Computed values

- thermal ALD of Mo on Mo(321) using bis(ethylbenzene)molybdenum followed by N2H4, doses: 10 Pa for 2 s then 100 Pa for 10 s, with 5 s purges, PhEt: ethylbenzene: a mean-field microkinetic model on RPBE//rev-vdW-DF2 (worse than guessing on published processes) (remark: this model missed its lab check; every site acts as a step edge in the model; the precursor already loosens a ligand as it lands; the model has no sink for the precursor's carbon, so any that stays limits growth; saturation is unsure, as dense layers rebuild the surface; unlimited, CVD-like growth from an endless supply of gas, with solid Mo2C favoured; the precursor alone deposits more if its residues can form a compound; not yet steady) net Mo growth per cycle (400 °C) 2600 atoms/nm²